Calculated properties

According to rev-vdW-DF2, a parallel bilayer of BN midway between Ab Bc and Ab Ca stacking (biaxially strained by -4%, stacking written from the bottom layer up, anion sites capitalized) (remark: not checked against measurements; sensitive to the choice of valence shells) has an energy relative to Ab Bc stacking of 3.52 meV per unit cell and a d<sub>int</sub> (distance between the layers' facing atomic planes) of 3.308 Å.